MgZn3Se4 (I-42m), Mg and Zn on each other's sites, charge: 0; DFT-r2SCAN; swap energy ΔE_swap for two nearby atoms: -0.02 eV
Y5Si2Bi (I4/mcm, #140), Bi_Si + Si_Bi antisite pair, charge: 0; DFT-r2SCAN; swap energy ΔE_swap for two nearby atoms: 0.91 eV
SbAsSe3 (Pnma), As and Sb on each other's sites, charge: 0; r2SCAN+rVV10; swap energy ΔE_swap for two nearby atoms: 0.17 eV
Sr3CoRuO6 (C2/c, #15), Co_Ru + Ru_Co antisite pair, charge: 0; r2SCAN+U; swap energy ΔE_swap for two nearby atoms: 1.61 eV
CoNb3S6 (P6322, #182), Co_Nb + Nb_Co antisite pair, charge: 0; DFT-r2SCAN; swap energy ΔE_swap for two nearby atoms: 2.11 eV
tetragonal moly disilicide, Mo_Si + Si_Mo antisite pair, charge: 0; DFT-r2SCAN; swap energy ΔE_swap for two nearby atoms: 6.02 eV
GaRuO4 (P21/c, #14), Ga_Ru + Ru_Ga antisite pair, charge: 0; DFT-r2SCAN; swap energy ΔE_swap for two nearby atoms: 0.36 eV
rock-salt yttrium(III) nitride (Fm-3m, #225), N_Y + Y_N antisite pair, charge: 0; DFT-r2SCAN (remark: ends as another defect, in which an exchanged atom lies far from the site that it was given); swap energy ΔE_swap for two nearby atoms: 17.19 eV
high-temperature La2WO6, La_W + W_La antisite pair, charge: 0; DFT-r2SCAN; swap energy ΔE_swap for two nearby atoms: 2.96 eV
MgTa2O6 (P42/mnm), Mg and Ta on each other's sites, charge: 0; DFT-r2SCAN; swap energy ΔE_swap for two nearby atoms: 0.83 eV
Sr4CaMn2O6S2 (P-4m2, #115), Ca_Sr + Sr_Ca antisite pair, charge: 0; DFT-r2SCAN; swap energy ΔE_swap for two nearby atoms: 0.23 eV
double perovskite NaLaFeWO6, La_Na + Na_La antisite pair, charge: 0; r2SCAN+U; swap energy ΔE_swap for two nearby atoms: 0.88 eV